Simulation summary

[r2SCAN+U shifted to the HSE06 gap] CrSiO3 (space group C2/c): index of refraction at 589 nm along a principal axis tilted 16° from a = 1.74, refractive index along the b axis at 589 nm = 1.75, n (λ = 589 nm, E at 38° to c) = 1.79
[r2SCAN shifted to the HSE06 gap] RbAg(NO3)2 (space group P21/c): n (λ = 589 nm, E at 32° to c) = 1.54, refractive index along the b axis at 589 nm = 1.77, index of refraction at 589 nm along a principal axis tilted 38° from a = 1.78
[r2SCAN+rVV10 shifted to the HSE06 gap] LaIBrF (space group R3m): ordinary refractive index at 589 nm = 2.04, n_c(589 nm) = 2.06
[r2SCAN+U shifted to the HSE06 gap] Na2NiZr(P2O7)2 (space group P1): n (λ = 589 nm, E at 48° to c) = 1.66, index of refraction at 589 nm along a principal axis tilted 42° from a = 1.68, index of refraction at 589 nm along a principal axis tilted 16° from b = 1.69
[r2SCAN+rVV10 shifted to the HSE06 gap] LiPuCl6 (lithium plutonium chloride) (space group P-31m): ordinary refractive index at 589 nm = 2.09, n_c(589 nm) = 2.40
[r2SCAN+U+rVV10 shifted to the HSE06 gap] RbTl2VCl5 (rubidium thallium vanadium chloride) (space group Immm): index of refraction for a-polarized light (589 nm) = 1.92, refractive index along the b axis at 589 nm = 1.89, n_c(589 nm) = 1.97
[r2SCAN+U shifted to the HSE06 gap] NiAsO4·H2O (space group C2/c): n (λ = 589 nm, E at 53° to c) = 1.96, refractive index along the b axis at 589 nm = 2.26, index of refraction at 589 nm along a principal axis tilted 29° from a = 2.42
[r2SCAN+rVV10 shifted to the HSE06 gap] Ag2PbAuCl6 (space group P-1): index of refraction at 589 nm along a principal axis tilted 39° from b = 1.75, index of refraction at 589 nm along a principal axis tilted 63° from a = 2.03, n (λ = 589 nm, E at 20° to c) = 2.20
[r2SCAN+rVV10 shifted to the HSE06 gap] C30H20Cl2 (space group P-1): n (λ = 589 nm, E at 37° to c) = 1.67, n (λ = 589 nm, E at 55° to c) = 2.20, index of refraction at 589 nm along a principal axis tilted 36° from a = 3.42
[r2SCAN shifted to the HSE06 gap] RbLaF4 (rubidium lanthanum fluoride) (space group Pnma): index of refraction for a-polarized light (589 nm) = 1.52, refractive index along the b axis at 589 nm = 1.53, n_c(589 nm) = 1.52
[r2SCAN+rVV10 shifted to the HSE06 gap] Sr5Mo2P7 (strontium molybdenum phosphide) (space group P-1): n (λ = 589 nm, E at 29° to c) = 3.21, index of refraction at 589 nm along a principal axis tilted 21° from b = 3.31, index of refraction at 589 nm along a principal axis tilted 22° from a = 3.65
[r2SCAN+rVV10 shifted to the HSE06 gap] SnPTe3 (space group Pc): n (λ = 589 nm, E at 6° to c) = 4.54, refractive index along the b axis at 589 nm = 4.86, refractive index at 589 nm nearly normal to the bc plane = 4.89
[r2SCAN shifted to the HSE06 gap] La2Ti2SiO9 (space group C2/m): n (λ = 589 nm, E at 7° to c) = 2.04, refractive index at 589 nm nearly normal to the bc plane = 2.13, refractive index along the b axis at 589 nm = 2.15
[r2SCAN shifted to the HSE06 gap] Ho3CuSiSe7 (space group P63): ordinary refractive index at 589 nm = 3.04, n_c(589 nm) = 2.94
[r2SCAN+rVV10 shifted to the HSE06 gap] TlCuThSe3 (thallium copper thorium selenide) (space group Cmcm): index of refraction for a-polarized light (589 nm) = 3.18, refractive index along the b axis at 589 nm = 2.96, n_c(589 nm) = 3.12
[r2SCAN+U+rVV10 shifted to the HSE06 gap] Tl2MnBr3Cl (space group Immm): index of refraction for a-polarized light (589 nm) = 2.13, refractive index along the b axis at 589 nm = 2.13, n_c(589 nm) = 2.19
[r2SCAN+U shifted to the HSE06 gap] Mg9V10O24 (space group P-1): index of refraction at 589 nm along a principal axis tilted 45° from a = 2.01, n (λ = 589 nm, E at 44° to c) = 2.04, index of refraction at 589 nm along a principal axis tilted 40° from b = 2.12
[r2SCAN shifted to the HSE06 gap] LaSbF8 (space group P21/m): refractive index at 589 nm normal to the ab plane = 1.48, index of refraction for a-polarized light (589 nm) = 1.49, refractive index along the b axis at 589 nm = 1.51
[r2SCAN+U shifted to the HSE06 gap] (VO)3(AsO4)2·2H2O (space group P-1): index of refraction at 589 nm along a principal axis tilted 50° from a = 1.88, n (λ = 589 nm, E at 39° to c) = 2.02, index of refraction at 589 nm along a principal axis tilted 28° from b = 2.16
[r2SCAN+rVV10 shifted to the HSE06 gap] YAgTeS (space group P21): n (λ = 589 nm, E at 33° to c) = 3.39, index of refraction at 589 nm along a principal axis tilted 31° from a = 3.45, refractive index along the b axis at 589 nm = 3.47
[r2SCAN+rVV10 shifted to the HSE06 gap] C9H16DyNaO9 (space group P-1): n (λ = 589 nm, E at 16° to c) = 1.55, index of refraction at 589 nm along a principal axis tilted 41° from a = 1.58, index of refraction at 589 nm along a principal axis tilted 47° from b = 1.61
[r2SCAN+rVV10 shifted to the HSE06 gap] C12H9ClN2O2Ru (space group P-1): n (λ = 589 nm, E at 38° to c) = 1.66, index of refraction at 589 nm along a principal axis tilted 28° from b = 2.07, index of refraction at 589 nm along a principal axis tilted 30° from a = 2.19
[r2SCAN+U shifted to the HSE06 gap] NiPtF6 (nickel platinum fluoride) (space group R-3): ordinary refractive index at 589 nm = 1.78, n_c(589 nm) = 1.80
[r2SCAN shifted to the HSE06 gap] AlTaO4 (aluminum tantalum oxide) (space group C2/m): index of refraction at 589 nm along a principal axis tilted 9° from a = 1.90, refractive index along the b axis at 589 nm = 1.90, n(589 nm) nearly ⊥ ab = 1.97